First-principles data

* gas-phase dissociation MoO(OEt) → MoO + OEt: ωB97M-V//ωB97X-D3(BJ) (remark: not checked against measurements; a structure keeps a stray imaginary mode) 0 K bond dissociation energy 4.45 eV
* a-In–Ga–Zn–O with cation ratio In:Ga:Zn = 1:1:4, O atom (of a hydroxyl; neighbours Zn at 2.00 Å (which has 4 O), Zn at 2.03 Å (4 O), Zn at 2.08 Å (6 O); H at 1.002 Å; 1.0 Å from the defect) at interstitial H (charge +1; as a hydroxyl; nearest metals Zn at 2.4 Å, Zn at 2.4 Å, Zn at 2.5 Å, Zn at 2.7 Å and Zn at 2.8 Å), 1 eV broadening applied, energy calibrant: measured ZnO peak: LAK with a full core hole on r²SCAN geometries (remark: such values missed their lab check; a learned potential made the glass) O K-edge onset energy (σ = 0.25 Mb) 533.57 eV, O K-edge XAS centroid (528–548 eV) 539.69 eV, oxygen K-edge absorption peak energy (1st of 2 peaks) 539.3 eV, absorption peak position E_peak at the O K edge (peak 2 of 2) 546.0 eV
* gas-phase dissociation ZnMe(OtBu) → Zn(OtBu) + CH3: ωB97M-V//ωB97X-D3(BJ) (remark: not checked against measurements) 0 K bond dissociation energy 3.26 eV
* amorphous Al2O3 slab terminated by 7.2 F per nm², inhibitor layer of aniline (bound by aniline → aniline*), cell footprint 1.11 nm²: ωB97M-V//r²SCAN+rVV10 (remark: r2SCAN+rVV10 missed its lab check on layers' densities and losses; one more molecule would fit; one patch of a glass that a learned potential made; the slab has a lower form) reaction energy per additional molecule on increasing the coverage from 0 to 0.9 nm⁻² -2.11 eV, reaction energy per additional molecule on increasing the coverage from 0.9 to 1.8 nm⁻² -1.25 eV
* cubic Al3Sc (scandium trialuminide) in Pm-3m, Zn substituting for Al: r2SCAN partial charge on zinc from Bader analysis -0.77 e, Zn magnetic moment 0.0 Bohr magnetons, defect relaxation volume -1.1 Å3, minimum Zn-Al distance 2.87 Å, minimum Zn-Sc distance 2.90 Å
* [Sc(C2H5NO2)(OH)(H2O)4]²⁺(aq), pentagonal bipyramidal, singlet, ligand bound by 2 carboxyl O, protonated at amine N; ligand, in any protonation state: glycinate: ωB97M-V/SMD//B3LYP-D4 with 12 explicit outer waters sum of IAO charges on the outer-shell water molecules 0.60 e
* the aqueous oxidation of the Ge-Ge bond of GeH(SiH3)2-GeH3 (a cluster model of SiGe) by HO2⁻, 3 further explicit waters, etchant at 1 mol/L, multistep oxidation: ωB97M-V/SMD//B3LYP-D4 (remark: this method missed its lab check; ωB97M-V's barriers for Ge and SiGe are far above those from measured etch rates) gas-phase electronic contribution to the activation free energy at 25 °C 11.0 kJ mol⁻¹, contribution of implicit solvation to the free energy of activation at 25 °C 60.2 kJ mol⁻¹, zero-point energy contribution to the Gibbs free energy of activation at 25 °C -0.9 kJ mol⁻¹, finite-temperature enthalpy correction to the Gibbs free energy barrier (without ZPVE) at 25 °C 4.4 kJ mol⁻¹, entropy term (-TΔS) of the free energy barrier at 25 °C 41.0 kJ mol⁻¹
* a 5-layer stack of BN in Ab Ba Ac Ba Ab stacking, sites lettered from the bottom, anions in capitals: rev-vdW-DF2 (remark: not checked against measurements) V_2 − V_1 (mean electrostatic potential at each layer's atoms, layers numbered from the bottom) 30.8 mV, V_3 − V_2 (mean electrostatic potential at each layer's atoms, layers numbered from the bottom) 134.0 mV, V_4 − V_3 (mean electrostatic potential at each layer's atoms, layers numbered from the bottom) -134.0 mV, V_5 − V_4 (mean electrostatic potential at each layer's atoms, layers numbered from the bottom) -30.8 mV
* the hcp Ru(0001) / P-3m1 Pt2Al3(11-20) junction, listed from the bottom up, matched at 12:2 surface cells, strained by up to 2.1%, close-packed rows parallel: r2SCAN (remark: an idealized interface) Q_Bader/A of the lower Ru -4.0 e/nm², net charge per unit area of the upper Pt2Al3 from Bader analysis 4.0 e/nm²
* Hf0.5Zr0.5O2:(Gd,F) in the polar Pca2₁ phase, 3.12% cation-site Gd and 1.56% anion-site F, stress-free cell, one SQS of composition Zr16Hf15GdO63F, uniform +P to -P reversal, polar ↔ spacer layers: r²SCAN+rVV10 (remark: not checked against measurements; another path to the same state is lower) switching barrier Eb 98.6 meV per formula unit
* the reaction Ni(EtCp)* → Ni(cyclo[C(CHCH3)CHCHCHCH])* + H* on Ni/Si-terminated NiSi(111): rev-vdW-DF2 (remark: this method missed its lab check; the barrier may be too low, as DFT didn't follow the whole path) forward activation barrier from the adsorbed reactant 0.71 eV
* the aqueous cleavage of the Si-O bond of Si(OH)2F-OSiH3 (a cluster model of SiO2) by water, 3 further explicit waters, in pure water, associative path: ωB97M-V/C-PCM//B3LYP-D4 (remark: this method missed its lab check) Δ‡G at 25 °C (greatest increase from the reactants or any preceding local minimum) 55.2 kJ mol⁻¹, log10 of the Eyring rate constant per bond (s⁻¹) in pure water at 25 °C 3.1